DFT results

(NO)2(B2F7)(BF4) (space group C2); r2SCAN+rVV10; volume 12.1 Å^3/atom
LiIn3AlAs3Se2 (space group Imm2); r2SCAN+rVV10; volume 26.0 Å^3/atom